Computed values

(1 0 0)-oriented tetragonal lanthanum vanadate surface (P4/nbm), 5.7 Å film
functional: HISS
calculated minimum direct energy gap: 5.666 eV

(0 0 1)-oriented orthorhombic Nb<sub>6</sub>Mn<sub>5</sub>Ru surface (Immm), 12.9 Å film
functional: HISS
density of electronic states g(E) within roughly 0.2 eV on either side of the Fermi level: 0.368 states/eV per atom

(0 1 0)-oriented orthorhombic TaMn<sub>2</sub>B<sub>4</sub> surface (Immm), 7.8 Å film
functional: HSE06 hybrid DFT
net magnetization: 0.8 μB per atom

blue gold (AuIn<sub>2</sub>), substitutional Hf impurity at the In site, 6.25% Hf
functional: r2SCAN meta-GGA
lattice parameter a: 6.553 Å
average bond length at the dopant site (4 nearest neighbors): 2.756 Å
relative change in volume per atom: -1.006 %

tetragonal MgHfSb (P4/nmm)
functional: HSE06 hybrid DFT
density of electronic states g(E) within roughly 0.2 eV on either side of the Fermi level: 0.206 states/eV per atom

VMnFeAl (F-43m), (110) surface, 8.0 Å film
functional: r2SCAN meta-GGA
remark: doubtful
work function: 4.7 eV

(1 0 1)-oriented tetragonal Sc<sub>5</sub>PdGa<sub>4</sub> surface (P4/mmm), 13.0 Å film
functional: r2SCAN meta-GGA
work function: 3.7 eV

C15 LaCo<sub>2</sub>
functional: HSE06 hybrid DFT
net magnetization: 0.6 μB per atom

rhombohedral NaLuPo<sub>2</sub> (R-3m)
functional: r2SCAN meta-GGA
harmonic average of the effective mass of holes over crystal directions: 0.231 mₑ

orthorhombic YCuO<sub>3</sub> (Pbcm), substitutional N impurity at the O site (next to 2 Cu), 1 in 24
functional: DFT (PBEsol)
cell spin magnetic moment: 1 μ_B
highest spin moment of any atom: 0.558 μ_B

tetragonal ZrNi<sub>2</sub>Ge<sub>3</sub> (I4/mmm), substitutional Bi impurity at the Ge site (5-fold site), 1 in 12
functional: rVV10
remark: doubtful: it includes the strain energy of another functional's geometry
ΔE<sub>sub</sub>: 1.8 eV

Sc2PBi (R-3m), neutral H interstitial, 28-atom cell
functional: r2SCAN+D3(BJ)-ATM
density of electronic states g(E) within roughly 0.4 eV on either side of the Fermi level: 0.317 states/eV per atom

cesium tetrahydroborate, (001)-oriented slab, about 14 Å thick (on the ordered crystal's own axes), with F for the outermost H
functional: HISS
electron affinity: 1.1 eV

monoclinic InGa<sub>3</sub>Se<sub>4</sub> (P2/m), two-dimensional (2D) nanosheet, 1 layer
functional: r2SCAN-L
remark: doubtful
harmonic average of the effective mass of holes over crystal directions: 3.310 mₑ

In<sub>2</sub>CoNiSb<sub>2</sub>, (11-20)-oriented slab, about 9 Å thick ({110} on the underlying cubic axes)
functional: r2SCAN meta-GGA
density of electronic states g(E) within roughly 0.2 eV on either side of the Fermi level: 0.576 states/eV per atom

(11-20)-oriented hexagonal calcium nitride chloride surface (P6<sub>3</sub>/mmc), 7.2 Å film
functional: HISS
calculated bandgap energy: 2.4 eV

(0 1 0)-oriented monoclinic Mg<sub>6</sub>SSe<sub>5</sub> surface (C2/m), 5.7 Å film
functional: HSE06 hybrid DFT
mean NN distance: 2.620 Å
geometric slab thickness excluding atomic radii: 3.905 Å
shortest interatomic distance d<sub>min</sub>: 2.521 Å

CdZn2S2Te (P3m1), (11-20) surface, 10.2 Å film
functional: r2SCAN meta-GGA
calculated minimum direct energy gap: 1.769 eV

monoclinic hafnium trisulfide (P2<sub>1</sub>/m), substitutional Ce impurity at the Hf site, 1 in 12
functional: rev-vdW-DF2
calculated maximum bandgap in the neighbourhood of the Fermi energy: 0.604 eV
calculated HOMO-LUMO gap: 0.604 eV
experiment: undoped HfS3 (ZrSe3 type, P21/m): optical gap = 1.95 eV (diffuse reflectance spectroscopy)

monoclinic Co<sub>2</sub>IrPtAl<sub>12</sub> (Pm)
functional: DFT (PBEsol)
calculated bandgap energy: 0.0 eV

trigonal CaMn<sub>2</sub>Bi<sub>2</sub> (P-3m1), neutral antisite Mn on the Bi sublattice, 30-atom cell
functional: r2SCANh
remark: doubtful: the moment doesn't fit the electron count, so bands are partly filled on this k-mesh
calculated maximum bandgap in the neighbourhood of the Fermi energy: 0.250 eV
calculated HOMO-LUMO gap: 0.000 eV
cell spin magnetic moment: 5 μ_B
highest spin moment of any atom: 4.418 μ_B

paramontroseite vanadium dioxide (Pnma), substitutional Cl impurity at the O site (site 1 of 2), 1 in 16
functional: DFT (PBEsol)
ΔE<sub>sub</sub>: 2.6 eV

(11-20)-oriented rhombohedral ZnInPS surface (R3m), 4.0 Å film
functional: HISS
remark: doubtful: it includes the strain energy of another functional's geometry
surface formation energy: 0.5 J m⁻²

rhombohedral RhCu<sub>5</sub> (R32), neutral Cu vacancy defect (next to 9 Cu and 3 Rh), 24-atom cell
functional: r2SCAN meta-GGA
average outward displacement of the defect's nearest neighbors: -0.024 Å
largest displacement magnitude among host-lattice atoms: 0.057 Å

triclinic Pd<sub>5</sub>Au<sub>4</sub>Ag<sub>2</sub> (P-1), substitutional Pt impurity at the Ag site, 1 in 6
functional: HSE06 hybrid DFT
remark: doubtful: it includes the strain energy of another functional's geometry
ΔE<sub>sub</sub>: 0.5 eV

Ca2Pd3Ag (R-3m)
functional: WC
density of electronic states g(E) within roughly 0.4 eV on either side of the Fermi level: 0.424 states/eV per atom

GeSe2 (P41212)
functional: HSE06 hybrid DFT
formation energy from the elements: -0.3 eV per atom
experiment: GeSe2 (phase not stated): formation enthalpy = -93.2 kJ/mol (298.15 K)

orthorhombic Nb<sub>11</sub>ReAl<sub>4</sub> (Immm), close pair
functional: SOGGA11
remark: doubtful: it includes the strain energy of another functional's geometry
pair interaction energy E<sub>int</sub> (negative values indicate attraction): -0.001 eV

(11-20)-oriented trigonal CsAgTeCl<sub>6</sub> surface (P312), 3.5 Å film
functional: r2SCAN meta-GGA
IP: 6.1 eV

Ti2RhPtCu2Al2 (P-4m2), neutral Rh-on-Al antisite, 32-atom cell
functional: DFT (PBEsol)
density of electronic states g(E) within roughly 0.4 eV on either side of the Fermi level: 0.630 states/eV per atom

monoclinic Co<sub>6</sub>NiAgCu<sub>4</sub> (Cm)
functional: r2SCAN+rVV10
remark: doubtful: it includes the strain energy of another functional's geometry
excess enthalpy over a mechanical mixture of Amm2 Co<sub>3</sub>AgCu<sub>2</sub> and Amm2 Co<sub>3</sub>NiCu<sub>2</sub>: 15.84 meV atom⁻¹

orthorhombic gold difluoride (Cmce), two-dimensional (2D) nanosheet, 4 layers
functional: r2SCAN+D4
calculated bandgap energy: 0.0 eV